First-principles data

According to DFT (r2SCAN), Sr₂Pt₄AgIn₃ (space group P4̄m2) has an ε_2 at 3 eV excluding the intraband (Drude) term of 7.6 and an ε_2 at 5 eV excluding the intraband (Drude) term of 5.4.